1. Sr2AlNbO6 in Fm-3m, Ni substituting for Nb, 1 in 4: DFT-HSE06 (remark: doubtful: the moment doesn't fit the electron count, so bands are partly filled on this k-mesh) theoretical largest gap near EF 2.163 eV, theoretical highest occupied to lowest unoccupied eigenvalue gap 0.000 eV, net spin magnetic moment per cell 0.500 μB, maximum site-projected spin moment 0.087 μB
2. langasite-type Sr3Al3Si2NbO14: MS-B86bl (remark: doubtful) directional harmonic mean hole mass ⟨1/mh*⟩⁻¹ 2.817 m_0
3. G-phase MnAl12, W(Mn), substituted fraction x = 1/4: DFT-PBEsol substitutional energy 0.30 eV
4. Ta5Rh in P4/mmm, (110) face, 4.6 Å thick layer: DFT-HSE06 WF 4.51 eV
5. Rb3NbSeSTe2 in Cm: DFT-r2SCAN speed of sound (shear waves, polycrystal) 1.202 km s⁻¹, Debye temperature derived from elastic moduli 117.4 K
6. LiYCu2P2, (10-10) thin film, ca. 14 Å thick, outermost copper exchanged for silver: DFT-PBEsol WF 4.47 eV
7. Ga7AlP6As2 in Cmm2: HISS theoretical largest gap near EF 2.337 eV, theoretical highest occupied to lowest unoccupied eigenvalue gap 2.337 eV
8. SnTaNbO6 in Cm, (010) face, 5.8 Å thick layer: MACE-MPA-0 (machine-learned potential) surface energy per unit area 0.52 J m⁻²
9. YFeCo3B in P6/mmm, O(B), substituted fraction x = 1/6: DFT-HSE06 (remark: doubtful: it includes the strain energy of another functional's geometry) substitutional energy -0.60 eV
10. TiNbPd14 in Cmmm: N12 cell volume per atom 14.9 A^3/atom
11. Cs3H2F in Immm: SCAN+rVV10 directional harmonic mean hole mass ⟨1/mh*⟩⁻¹ 1.226 m_0
12. Mn2Fe5Al in I4/mmm: MACE-MPA-0 (machine-learned potential) (remark: without LO-TO splitting) maximum zone-center phonon frequency (no LO-TO splitting) 333 1/cm